DFT results

| Compound | Symmetry | Method | Remark | Formation energy [eV per atom] |
|---|---|---|---|---|
| TiMo2Ga | P4/mmm | PET-OMat-S (machine-learned potential) | - | -0.16 |
| Rh4GaAlSn2 | Pmmm | r2SCAN | - | -0.57 |
| ordered Cs1.5Rb0.5PdTeSe | P1 | r2SCAN | - | -1.00 |
| WNbC2 | Pmm2 | MACE-MPA-0 (machine-learned potential) | - | -0.17 |
| Pb4S3Se | Pmmn | PBEsol | - | -0.43 |
| AgGeSb | P63mc | r2SCAN+SOC | - | 0.26 |
| Al2BN2P | Imm2 | SCAN | doubtful: it includes the strain energy of another functional's geometry | -1.00 |
| Sc2Co4BCSi2 | Amm2 | HSE06 | - | -0.39 |